Simulation summary

Crystal	Space group	Case	Functional	Remark	Result
orthorhombic lanthanum gallate	-	+0.75% biaxial strain in the (001) plane	r2SCAN meta-GGA	-	softest optical mode frequency at q = 0 (negative if unstable) 72.11 1/cm; direction-averaged optical dielectric constant 4.630; n∞ (orientational average) 2.152
Mo4TaW	Cmmm	-	DFT (PBEsol)	-	cell volume per atom 16 Å³ per atom
Ga4SiO8	C2/m	+3% biaxial strain in the (001) plane	r2SCAN meta-GGA	without LO-TO splitting	highest phonon wavenumber at q = 0 (without LO–TO splitting) 867 1/cm
Hf2ZrGa3Al6	Fmmm	-	DFT-LDA	-	average DOS within approximately ±0.4 eV of the Fermi level 0.318 states/eV per atom